Calculations on PtMn7 (P-6m2) with hybrid DFT (HSE06) yield a density of states within about 0.2 eV of the Fermi level of 0.814 states/eV per atom. Calculations on Zr<sub>2</sub>MoSi<sub>2</sub> (#127) with DFT (PBEsol) yield a density of states within about 0.2 eV of the Fermi level of 0.360 states/eV per atom. With DFT (r2SCAN), we obtain for IrAgCoCu (#156) a density of states within about 0.2 eV of the Fermi level of 0.576 states/eV per atom, a mean Fermi velocity of 4.979 10⁵ m/s, a spin polarisation near the Fermi level of -44.02 % and a largest spin moment on one atom of 2.084 μB. With BEEF-vdW, we obtain for NbGeO4 (Cmmm) (-1% biaxial strain in the (001) plane) a density of states within about 0.2 eV of the Fermi level of 0.252 states/eV per atom, an energy relative to the unstrained cell of 2.879 meV/atom and a mean in-plane stress, positive in tension of -4.011 GPa. With DFT-LDA, we obtain for SnSi<sub>8</sub>C (#160) (uniaxial [11-20] strain of -2.4%, laterally clamped) a density of states within about 0.2 eV of the Fermi level of 0.117 states/eV per atom. With DFT (PBEsol), we obtain for Lu6PtIn2 (P-62m) a density of states within about 0.2 eV of the Fermi level of 1.231 states/eV per atom. With DFT-LDA, we obtain for Re3Ir (Pm-3m) a density of states within about 0.2 eV of the Fermi level of 0.731 states/eV per atom and a mean Fermi velocity of 5.614 10⁵ m/s. Calculations on PaRu<sub>2</sub>In (#225) ((001) biaxial strain, ε = +0.8%) with DFT (PBEsol) (remark: doubtful: the average over energy may be far from the value at the Fermi level itself, and can even change the other way) yield a density of states within about 0.2 eV of the Fermi level of 0.983 states/eV per atom and a mean Fermi velocity of 1.419 10⁵ m/s. With DFT (PBEsol), we obtain for ZrV2C (Cmcm) (-2.4% biaxial strain in the (010) plane) a density of states within about 0.2 eV of the Fermi level of 0.746 states/eV per atom, an energy relative to the unstrained cell of 19.20 meV/atom and a mean in-plane stress, positive in tension of -10.27 GPa. Calculations on V<sub>2</sub>MoS<sub>2</sub>Se<sub>4</sub> (#156) with PBEsol+SOC yield a density of states within about 0.2 eV of the Fermi level of 0.301 states/eV per atom, a largest spin moment on one atom of 0.823 μB and a largest orbital moment on one atom, in size of 0.017 μB. Calculations on ordered SrMn<sub>2</sub>Si<sub>1.5</sub>Ge<sub>0.5</sub> (#38) with DFT (PBEsol) yield a density of states within about 0.2 eV of the Fermi level of 0.579 states/eV per atom, a spin polarisation near the Fermi level of -29.89 % and a largest spin moment on one atom of 2.007 μB. Calculations on B1 YTe with DFT (PBEsol) yield a density of states within about 0.2 eV of the Fermi level of 0.566 states/eV per atom and a mean Fermi velocity of 7.925 10⁵ m/s. Calculations on CoReSe₄ (Cmmm, no. 65) with DFT (PBEsol) yield a density of states within about 0.2 eV of the Fermi level of 0.883 states/eV per atom. With DFT (r2SCAN), we obtain for Pb<sub>2</sub>CrWO<sub>6</sub> (#225) (uniaxially strained by -1.6% along [110]) a density of states within about 0.2 eV of the Fermi level of 0.216 states/eV per atom, a spin polarisation near the Fermi level of -99.92 %, a largest spin moment on one atom of 2.574 μB, an energy relative to the unstrained cell of 2.159 meV/atom and a uniaxial stress, positive in tension of -3.360 GPa. With MS-B86bl, we obtain for Y3Ni2MnAl3 (P-62m) (-2.25% biaxial strain in the (0001) plane) a density of states within about 0.2 eV of the Fermi level of 0.626 states/eV per atom, a spin polarisation near the Fermi level of 13.75 % and a largest spin moment on one atom of 3.078 μB. Calculations on CaCuZn<sub>2</sub>Se<sub>4</sub> (#121) (uniaxially strained by +1.2% along [110]) with vdW-DF-C09 (remark: doubtful: the average over energy may be far from the value at the Fermi level itself, and can even change the other way) yield a density of states within about 0.2 eV of the Fermi level of 0.968 states/eV per atom.